1. Ca2BiF (space group Cmcm), temperature: 300: derived from AMSET without the carriers' screening of phonons (r2SCAN's bands fitted to HSE06's, with spin-orbit coupling), and from the phonons' Boltzmann equation (r2SCAN) ZT_max (n-type, T = 900 K, κ_ph scaled from 300 K) 0.41